| Compound | Space group | Method | Remark | net magnetization [μB per atom] |
|---|---|---|---|---|
| tetragonal FeNi$_{2}$Au | No. 139 | r²SCAN | the magnetic order is undecided | 1.11 |
| hexagonal Mg$_{5}$SiP$_{2}$ | No. 194 | r²SCAN+rVV10 | - | 0.00 |
| orthorhombic MgVSiO$_{4}$ | No. 74 | r²SCAN | - | 0.00 |
| calcium zinc uranium oxide (CaZnUO5) | C2/c | r²SCAN | - | 0.00 |
| Ga3P4 | C2 | r²SCAN+rVV10 | - | 0.00 |
| AgGaS2 | P63/mmc | r²SCAN | - | 0.00 |
| rhombohedral Sc$_{2}$AsTe$_{2}$ | No. 166 | rev-vdW-DF2 | - | 0.00 |
| NaLiTi2H2F12 | C2/c | r²SCAN | - | 0.00 |
| hexagonal ZnSiO$_{2}$ | No. 187 | r²SCAN | - | 0.00 |
| hexagonal WRe$_{3}$C$_{2}$ | No. 187 | r²SCAN | - | 0.00 |
| cubic Rb$_{7}$LiGe$_{6}$Si$_{2}$ | No. 205 | r²SCAN | - | 0.00 |
| monoclinic BaNi$_{2}$TiO$_{6}$ | No. 12 | r²SCAN+U | - | 0.05 |